CdNa₂S₂ (Ibam, No. 72) | B3LYP | theoretical band gap 3.1 eV
Ni₃IrGe₂Si₂ (Pm, No. 6) | PET-OMat-S (machine-learned potential) | formation energy -0.4 eV/atom
FeTeSe(100) slab (Pmn2₁, No. 31), film thickness 5.6 Å | MS2 (remark: doubtful) | work function 5.1 eV
Sb8Se6TeS5, sheet | DFT (PBE) | electron affinity 4.6 eV
CuZrSiP(100) slab (P4/nmm, No. 129), film thickness 5.3 Å | PBE+rVV10L (remark: doubtful: it includes the strain energy of another functional's geometry) | surface energy 2.1 J/m2
Hf2TiNiSi4 (Pm) | DFT (r2SCAN) | volume 16 Å³/atom
In₃La(111) slab (Pm-3m, No. 221), film thickness 8.3 Å | DFT (PBE) | mean distance to the nearest neighbour 3.274 Å | distance between the film's outermost nuclei 5.497 Å | shortest distance between two atoms 3.191 Å
CsBC₇ (Amm2, No. 38), neutral missing B atom, 36-site supercell | DFT (PBEsol) | net spin moment of the cell 1 μB | largest spin moment on one atom 0.311 μB